Calculated properties

We ran PET-MAD-S 1.6 (machine-learned potential) on 6H-SiC (P63mc) (started as P63mc (form 1)) and found that its ΔE (vs. Imm2 phase) is -676.6 meV per atom.